Computed values

PBEsol run on Rb2YScS4, (11-20)-oriented film, thickness ≈ 8 Å, K substituted for the outermost Rb finished: theoretical band gap = 2.14 eV
LDA run on Li4ZnN2 in R-3m finished: theoretical band gap = 1.11 eV
HISS+SOC run on ScInSe2 in R3m finished: theoretical band gap = 0.68 eV
r2SCAN run on MgSc3Ni2 in P4/mmm, (110) surface, 8.9 Å film finished: theoretical band gap = 0.00 eV
r2SCAN run on Nb12Cu3Pb in Fm-3 finished: theoretical band gap = 0.00 eV
HISS run on YCo2Zn in R3m finished: theoretical band gap = 0.00 eV
HSE06 run on TaIr2 in I41/amd finished: theoretical band gap = 0.00 eV
HISS run on Rh3Ni4, (001)-oriented film, ~12 Å slab cut parallel to {100} of the cubic parent structure, with Ru occupying the outermost Rh sites finished: theoretical band gap = 0.00 eV